First-principles data

## Al2NbTi3 (P-3m1), (01-11) face
r²SCAN+rVV10 results
γ_surf: 2.52 J/m²

## SiBrCl2 (C2/m)
r²SCAN results
density ρ: 2.22 g/cm3
energy above the lowest-energy combination of other phases: 18 meV per atom
E_coh per atom: 3.32 eV atom⁻¹